With B2GP-PLYP-D3(BJ)//ωB97X-D3(BJ), we obtain for the gas-phase dissociation ZnCl(hfac) → Zn(hfac) + Cl (hfac: hexafluoroacetylacetonato) (remark: not checked against measurements) a 0 K bond dissociation energy of 4.38 eV.